Calculated properties

[AM05] V4Mo3 (R-3m): computed band gap = 0.00 eV
[DFT-LDA] V4CrMn (P4/mmm), +2.4% biaxial strain in the (100) plane: computed band gap = 0.00 eV
[HSE] Cu2CrI6 (R3): computed band gap = 0.00 eV
[HSE06+D3] Sb2Se2Te (R-3m), +2% uniaxial strain along [0001], other dimensions held: computed band gap = 0.95 eV
[r²SCAN] Ca2Au2Cu3 (C2/m), +2.4% uniaxial deformation along [001]: computed band gap = 0.00 eV
[HSE] Cs2Cu2HfSe4 (P1): computed band gap = 1.82 eV
[GW (G0W0@r2SCAN)] Ca4HgTe4S (Immm): computed band gap = 1.05 eV
[DFT-LDA] LaCoIr (Imma): computed band gap = 0.00 eV